DFT results

When Al2AsSb in P-4m2 (-0.75% biaxial strain in the (001) plane) is calculated with DFT-PBEsol, the lattice strain Δd/d_0 of the (001) planes is 0.744 %.

When Pt2Si in I4/mmm (-1.5% biaxial strain in the (001) plane) is calculated with DFT-PBEsol, the lattice strain Δd/d_0 of the (001) planes is 1.775 %.

When rutile ZnF₂ (ε_biax = +3% in the (001) plane) is calculated with DFT-PBEsol, the lattice strain Δd/d_0 of the (001) planes is -2.556 %.

When tetragonal InAl₂PAs₂ in #119 (ε_biax = +0.75% in the (001) plane) is calculated with DFT-PBEsol, the lattice strain Δd/d_0 of the (001) planes is -0.832 %.

We ran DFT-PBEsol on tetragonal ordered Sc₀.₅Al₀.₅N in #115 (ε_biax = -1.6% in the (001) plane) and found that its lattice strain Δd/d_0 of the (001) planes is 1.920 %.

When Al3P2Sb in I-4m2 (+0.8% biaxial strain in the (001) plane) is calculated with DFT-PBEsol, the lattice strain Δd/d_0 of the (001) planes is -0.863 %.

When tetragonal Ga₂AlN₃ in #119 (ε_biax = -1% in the (001) plane) is calculated with DFT-PBEsol, the lattice strain Δd/d_0 of the (001) planes is 1.118 %.

We ran DFT-PBEsol on ScInN2 in P4/mmm (-1% biaxial strain in the (001) plane) and found that its lattice strain Δd/d_0 of the (001) planes is 0.844 %.

We ran DFT-PBEsol on Zn2SSe in P-4m2 (+3% biaxial strain in the (001) plane) and found that its lattice strain Δd/d_0 of the (001) planes is -3.724 %.

When cassiterite (SnO₂) (ε_biax = -1.6% in the (001) plane) is calculated with DFT-PBEsol, the lattice strain Δd/d_0 of the (001) planes is 1.214 %.

When B2 YZn in #221 (ε_biax = -1% in the (001) plane) is calculated with DFT-PBEsol (remark: doubtful), the lattice strain Δd/d_0 of the (001) planes is 1.050 %.

We ran DFT-PBEsol on tetragonal HfH₂ (ε_biax = +1.6% in the (001) plane) and found that its lattice strain Δd/d_0 of the (001) planes is -2.129 %.

We ran DFT-PBEsol on tetragonal NaZnSb in #129 (ε_biax = +2% in the (001) plane) and found that its lattice strain Δd/d_0 of the (001) planes is -1.541 %.

When zinc blende ZnS in #216 (ε_biax = +2% in the (001) plane) is calculated with DFT-PBEsol (remark: doubtful), the lattice strain Δd/d_0 of the (001) planes is -2.500 %.

When tetragonal InAl₂NAs₂ in #119 (ε_biax = +2% in the (001) plane) is calculated with DFT-r2SCAN, the lattice strain Δd/d_0 of the (001) planes is -2.489 %.

We ran DFT-PBEsol on tetragonal ordered Sc₀.₇₅Al₀.₂₅N in #139 (ε_biax = -1% in the (001) plane) and found that its lattice strain Δd/d_0 of the (001) planes is 0.601 %.